[rev-vdW-DF2] CF3 adsorbed on the Ru (0001) facet: q_Bader(ads) = -0.49 e, change in work function due to adsorption of one adsorbate per 1.02 nm² = 0.31 eV, harmonic ν_max of the adsorbate = 1026 cm⁻¹
[rev-vdW-DF2] CH2CC on Al/Rh-terminated RhAl(110): q_Bader(ads) = -1.11 e, change in work function due to adsorption of one adsorbate per 1.01 nm² = -0.32 eV, harmonic ν_max of the adsorbate = 3095 cm⁻¹
[rev-vdW-DF2] RhCl(CO) on O-precovered Rh(111) (7.9 O/nm²), lateral cell area: 1.01 nm² (remark: the layer rearranges into a higher form than its reference, and a lower one may exist; the search may have missed a lower arrangement of the layer): q_Bader(ads) = -0.16 e, adsorption-induced work function shift Δφ = -0.30 eV, harmonic ν_max of the adsorbate = 1862 cm⁻¹
[r2SCAN+rVV10] AlMe2Cl adsorbed on bare 4H-SiC(11-20), molecularly adsorbed at 0.93 per nm²: total Bader charge summed over the adsorbate atoms, net of nuclear charge = 0.03 e, vacuum energy level shift on adsorption = -0.74 eV
[r2SCAN+rVV10] iPrOH adsorbed on bare W(110), molecularly adsorbed at 0.88 per nm²: total Bader charge summed over the adsorbate atoms, net of nuclear charge = 0.00 e, ΔWF on adsorption = -1.10 eV
[r2SCAN+rVV10] NH3 adsorbed on the clean Ti(0001) surface, molecularly adsorbed at 0.84 per nm² (remark: the slab's magnetism is unchecked; the slab's magnetism is probably much exaggerated; some Bader basins are ill defined): total Bader charge summed over the adsorbate atoms, net of nuclear charge = 0.00 e
[rev-vdW-DF2] CHCHCHC on Si-terminated TiSi(210) (b < c < a setting): q_Bader(ads) = -2.21 e, change in work function due to adsorption of one adsorbate per 0.97 nm² = -0.38 eV, harmonic ν_max of the adsorbate = 3066 cm⁻¹
[rev-vdW-DF2] Ir(CH2CHCH2)2 adsorbed on the Ir (211) facet: q_Bader(ads) = -0.11 e, change in work function due to adsorption of one adsorbate per 1.09 nm² = -0.91 eV, harmonic ν_max of the adsorbate = 3077 cm⁻¹
[rev-vdW-DF2] SiFI2 adsorbed on Si-terminated PtSi(011) (axes b < a < c): q_Bader(ads) = -0.15 e, change in work function due to adsorption of one adsorbate per 1.58 nm² = -0.03 eV, harmonic ν_max of the adsorbate = 830 cm⁻¹
[rev-vdW-DF2] surface-bound SiN(CH3)2 on silicon-terminated tetragonal WSi2(112): q_Bader(ads) = -0.33 e, change in work function due to adsorption of one adsorbate per 1.24 nm² = -0.63 eV, harmonic ν_max of the adsorbate = 3018 cm⁻¹
[rev-vdW-DF2] RuO(OH) adsorbed on the Al-terminated RuAl(100) surface: q_Bader(ads) = -2.31 e, change in work function due to adsorption of one adsorbate per 1.07 nm² = 0.48 eV, harmonic ν_max of the adsorbate = 3674 cm⁻¹
[r2SCAN+rVV10] HNMe2 adsorbed on bare TiN(100), molecularly adsorbed at 0.86 per nm²: total Bader charge summed over the adsorbate atoms, net of nuclear charge = 0.00 e, ΔWF on adsorption = -0.56 eV